Within HISS+SOC, a (010) slab of B4PAs2Sb (Cm) (3.4 Å slab) is found to have a computed band gap of 2.2 eV.
Within r²SCAN, a (110) slab of Ag3CuAl3 (I4mm) (4.2 Å slab) is found to have a vacuum work function of 4.2 eV.
Within HSE06+D3(BJ), the neutral Zr vacancy in Zr2Br3Cl3 (P-62m) (24-atom supercell) is found to have a computed maximum bandgap in the neighbourhood of the Fermi energy of 1.684 eV and a computed ε(lowest unoccupied) − ε(highest occupied) of 1.684 eV.
Within r²SCAN+rVV10, the (100) surface of TiCoGe (Pnma) (12.3 Å film) is found to have a computed band gap of 0.0 eV.
Within PBEsol, a (010) slab of NbVO5 (P21/m) (7.4 Å slab) is found to have a computed band gap of 1.8 eV.
normal spinel nickel aluminate was studied in r²SCAN-L, where its DOS within ~0.4 eV of EF equals 0.440 states/eV per atom, its spin polarization near the Fermi level equals -100 % and its highest spin moment of any atom equals 1.598 Bohr magnetons.
Sb on the Te site (site 3 of 4) in CdHg5S2Te4 (P3m1) (1 in every 12 substituted) was studied in PBEsol, where its substitutional energy equals 0.8 eV.
Within optB86b-vdW, a (100) slab of Sc3SnO (P4/mbm) (9.2 Å slab) is found to have a DOS within ~0.2 eV of EF of 1.246 states/eV per atom.
Ta4AuC2As (P-6m2) was studied in PET-OMat-S (machine-learned potential), where its volume per atom equals 15 Å³ per atom.
InGa5PAs5 (P2) was studied in LDA, where its computed maximum bandgap in the neighbourhood of the Fermi energy equals 0.248 eV and its computed ε(lowest unoccupied) − ε(highest occupied) equals 0.248 eV.
Within r²SCAN, Zn on the Cu site (site 1 of 2) in Cu3BiSe4 (Pmn21) (1 in every 12 substituted) is found to have a substitutional energy of -1.0 eV.
Within HSE12s, RaPbTeO6 (P312) (remark: doubtful) is found to have a hole eff. mass (directional harmonic avg.) of 3.139 m_0.